crystal, space group, method, result
SbP2, C2/m, r2SCAN+rVV10, elastic constant (C44) 16.3 GPa; elastic constant (C55) 12.6 GPa; elastic constant (C66) 4.8 GPa; elastic constant (C15) 0.8 GPa; elastic constant (C25) -5.2 GPa; elastic constant (C35) -15.4 GPa
B2Nb3S, P6_3/mmc, r²SCAN, nearest neighbours (Nb–B) 2.25 Å; nearest neighbours (Nb–S) 2.60 Å
Bi6Y5Zr, C2/m, r2SCAN+rVV10, "electrons per atom (filled shells, Y 4d) 2.0; electrons per atom (filled shells, Zr 4d) 2.8; band centre from the Fermi level (filled shells, Zr 4d) -2.59 eV; electrons per atom (filled shells, Bi 6s) 1.6; band centre from the Fermi level (filled shells, Bi 6s) -11.26 eV; electrons per atom (filled shells, Bi 6p) 3.8"
Br6LiRe, C2/m, r2SCAN+rVV10, states at the Fermi level 0.45 per eV per atom
Br4I2NpRb2, C2/m, HSE, computed band gap 2.77 eV
C18H22CuN4O6, P-1, r2SCAN+rVV10, field gradient Vzz (Cu) -4.04 ×10²¹ V/m²; field gradient's asymmetry (Cu) 0.61; quadrupole coupling size (Cu) 21.5 MHz; highest NQR line (Cu) 11.4 MHz
NdTe2 (neodymium ditelluride), P4/nmm, r2SCAN+rVV10, mean Bader basin volume (Nd) 20.7 Å³; mean Bader basin volume (Te) 35.6 Å³
GaPd12Y4, Im-3m, r²SCAN, colour CIELAB (L*) 80; colour CIELAB (a*) -2; colour CIELAB (b*) 2; colour CIELAB (C*) 3
Mn2TiF8, C2/m, r2SCAN+U, elastic constant (C44) 18.9 GPa; elastic constant (C55) 21.0 GPa; elastic constant (C66) 13.4 GPa; elastic constant (C15) -37.1 GPa; elastic constant (C25) -7.5 GPa; elastic constant (C35) -21.8 GPa
Fe4NbTi, F-43m, r²SCAN, magnetisation 1.05 T; spin polarisation at Fermi level 3 %
CaO7Si2U, C2, r2SCAN+U, electron effective mass 8.80 m_e
K3TbCl6, P21/c, r2SCAN+rVV10, volume 30.1 Å³/atom